DFT results

CuGaInO₄ (space group R3m)
functional: r2SCAN+U
local magnetic moment on Cu: 0.73 μB

Cl₈H₂IrK (space group P1̄)
functional: r2SCAN+rVV10
mean Ir spin magnetic moment including the spin polarization it induces: 2 μB